At the SOGGA level, the (110) surface plane of NpSb2 (neptunium diantimonide) (Cmce, No. 64) (4.3-Å-thick slab) shows a total magnetic moment per atom of 1.32 Bohr magnetons per atom.
According to r2SCAN, Pb substituting for Ga in AgZn2GaSe4 (Pm) (1 in 4) has a lattice parameter a of 6.697 Å, a b-axis length of 4.059 Å, a unit-cell parameter c of 7.236 Å, a mean distance between the dopant and its 4 nearest neighbours of 2.914 Å and a volumetric strain based on volume per atom of 2.528 %.
According to r²SCAN+SOC, the (010) surface plane of TaW2Mo (Immm, No. 71) (6.7-Å-thick slab) has a work function Φ of 4.81 eV.
According to SG4, the (010) surface plane of Sr2NiGe2 (C2/m, No. 12) (6.4-Å-thick slab) has a density of states within about 0.2 eV of the Fermi energy of 0.820 states/eV per atom.
According to rMS-RPBEl, the (110) surface plane of Mg4ScRh5 (P4/mmm, No. 123) (4.4-Å-thick slab) (remark: doubtful: it includes the strain energy of another functional's geometry) has a surface energy σ of 1.56 J/m^2.
According to PBEsol, the (101) surface plane of Y2Pd2Ga (P4/mbm, No. 127) (11.5-Å-thick slab) has a work function Φ of 3.26 eV.
According to HISS, Ba2ZnSi3 (Fmmm) has a density of states within about 0.4 eV of the Fermi energy of 0.338 states/eV per atom.
According to rVV10, a sheet of Mn2GeI6 (P-31m, No. 162) (2 ML) (remark: not the ground state) has a maximum spin magnetic moment on a single atom of 4.518 Bohr magnetons.
At the HSE06 level, the (10-10) surface plane of Mg3Ir2PtIn3 (P-62m, No. 189) (19.7-Å-thick slab) (remark: doubtful: it includes the strain energy of another functional's geometry) shows a surface energy σ of 1.19 J/m^2.
In the lab, Ag (Fm-3m) shows a = 4.09 Å (fcc). At the r2SCAN level, 3C-metallic silver shows a lattice parameter a of 4.105 Å.
At the r2SCAN level, RhNi2Te6 (P-31m, No. 162) shows a volume per atom of 24.2 Å^3/atom.
According to r2SCAN, Sn substituting for As (site 2 of 2) in Ga6PAs5 (P31m) (1 in 15) has a lattice parameter a of 6.904 Å, a unit-cell parameter c of 6.573 Å, a mean distance between the dopant and its 4 nearest neighbours of 2.562 Å and a volumetric strain based on volume per atom of 1.417 %.